Simulation summary

Task: estimate the RPBE//rev-vdW-DF2 result for the reaction NH3* + Br* → NH2* + HBr* on Mo(111) (remark: not checked against measurements).
Answer: reaction energy with each species adsorbed separately 1.81 eV

Task: estimate the rev-vdW-DF2 result for the reaction Ru(C6H6)(chd)* → Ru(chd)* + C6H6* on Ru(10-15) (chd: 1,3-cyclohexadiene) (remark: this method puts whole depositions too far uphill).
Answer: reaction energy with each species adsorbed separately -1.95 eV